RbAlSiO4 in I-4
functional: SCAN+rVV10
calculated VBM–CBM gap: 5.03 eV

Nb2WAl in P4/mmm, No. 123
functional: optB88-vdW
volume per atom: 17.2 Å³ per atom

HfZr2CN2 in Immm
functional: optB88-vdW
density of electronic states g(E) within roughly 0.2 eV on either side of the Fermi level: 0.276 states/eV per atom

InGa3PSb3 in Pmm2, No. 25
functional: DFT-HSE06
lowest optical phonon frequency at Γ (imaginary shown as negative): 41.87 cm⁻¹